optB88-vdW//rev-vdW-DF2 run on *AlBr2 → *AlBr + *Br over Mo(111) (remark: the same calculation in rev-vdW-DF2 missed its lab check) finished: activation energy (E_a) relative to the adsorbed reactant state = 0.05 eV
RPBE//rev-vdW-DF2 run on H2_ad → 2 H_ad on Ru(0001) with a preadsorbed O layer of 7.9 atoms nm⁻², 1.02 nm² surface supercell finished: activation energy (E_a) relative to the adsorbed reactant state = 0.18 eV, E_a of the reverse step, with the products adsorbed apart as the reference = 0.23 eV, E_TS − E(gas-phase reactant) = 0.06 eV, ΔΔE_TS (covered − clean, each vs. gas phase) = 0.30 eV